compound, space group, case, method, remark, result
VGaO3, No. 194, -, DFT (PBEsol), -, calculated energy band gap 0.00 eV
Cu2NiSnO4, No. 10, parallel magnetic moments, HSEsol, -, largest on-site spin moment 1.693 μB
Mg2SnHgSe4, No. 12, -, DFT (PBEsol), -, atomic volume 22.6 Å³ per atom
ordered TaSi0.5Ge1.5, No. 5, -, PET-OMAD-S (machine-learned potential), -, lowest optical phonon frequency at Γ (imaginary shown as negative) 111.4 1/cm
NiCuPt, No. 74, at a pressure of 4.5 GPa, HSE06 hybrid DFT, -, density of electronic states g(E) within roughly 0.2 eV on either side of the Fermi level 0.245 states/eV per atom; spin polarization P close to the Fermi level -25.35 %; largest on-site spin moment 0.827 μB
MnZrF6, No. 148, -, DFT-LDA, -, largest on-site spin moment 4.464 μB
Li2MgCl4, No. 65, -, HSE06+BSE, -, refractive index at λ = 589 nm from the Bethe–Salpeter equation 1.857
MnAg2, No. 62, -, r2SCAN meta-GGA, -, density of electronic states g(E) within roughly 0.4 eV on either side of the Fermi level 0.402 states/eV per atom; largest on-site spin moment 4.264 μB
ordered Hg0.2Zn0.8Te, No. 160, "+2% [0001] uniaxial strain, lateral dimensions fixed", WC, -, directionally averaged hole effective mass (harmonic mean) 0.150 m_e
Sr4Ga6O12S, No. 217, (001) plane strained biaxially by +2.25%, r2SCAN meta-GGA, -, density 3.789 g/cm³; average nearest-neighbor distance ⟨dNN⟩ 1.997 angstrom; minimum first-shell coordination distance d_min of O 1.841 angstrom; longest O bond length in the first coordination shell 1.850 angstrom; (001) out-of-plane strain -3.318 %
LiMgIr4Sn4, Pmm2, -0.75% biaxial strain in the (001) plane, DFT (PBEsol), doubtful, total energy per atom referenced to zero strain 1.130 meV per atom
CsInSnF6, No. 149, -, HSE06 hybrid DFT, -, calculated Eg (direct) 4.954 eV